First-principles data

r²SCAN gives the (131) surface of GaSbO4 (space group Cmmm) (ending in O over O and GaSb, from the bulk band edges) an EA of 5.36 eV. r²SCAN predicts that the (110) surface of MgSc2O4 (space group Fd-3m) (ending in half a plane of O over half a plane of Sc, half a plane of O and MgScO2, from the bulk band edges) has an EA of 2.18 eV. HSE gives the In3AlP4(110) surface (space group No. 215) (P termination above 2 In, from the bulk band edges) an EA of 3.72 eV. HSE predicts that the alluaudite-like Na3In2(PO4)3(100) surface (O termination above O and Na3P, from the bulk band edges) has an EA of 3.05 eV. r²SCAN gives the SrSnF6(100) surface (space group No. 225) (F termination above SrSnF4, from the bulk band edges) an EA of 3.46 eV. r²SCAN predicts that the (10-10) surface of BaSb2O6 (space group P-31m) (ending in half a plane of BaO2 over Sb, from the bulk band edges) has an EA of 3.17 eV. r²SCAN predicts that the silver titanate(110) surface (space group No. 15) (Ag termination above O, from the bulk band edges) has an EA of 4.41 eV. r²SCAN predicts that the SrAlSiH(11-20) surface (space group No. 156) (SrAlSiH termination above SrAlSiH, from the bulk band edges) has an EA of 3.21 eV.